Compound; Space group; System; Functional; Result; lab value
Cd4 Se3 Te1; Cmmm, orthorhombic; -; DFT (LDA); formation energy -0.37 eV per atom; -
AlAs (aluminum arsenide); -; (110)-plane biaxial strain: -0.75%; evGW0@r²SCAN; calculated lowest direct band-gap energy E_dir 3.363 eV; unstrained AlAs (F-43m): smallest direct gap = 3.02 eV (298 K, at zone centre)
Sr2AlNbO6; Fm-3m; -; DFT-r2SCAN; atomic volume 11.8 A^3/atom; -
Cd2 Cu1 Ti2 Zr1; I4/mmm, tetragonal; at the lattice parameters of ZrTi₂CuIn₂; PBEsol+DMFT; "largest long-lived d-shell local moment in the paramagnetic state 0.798 μB; maximum short-time (τ = 0) d-shell moment 1.868 μB; quasiparticle mass enhancement 1/Z 1.537"; -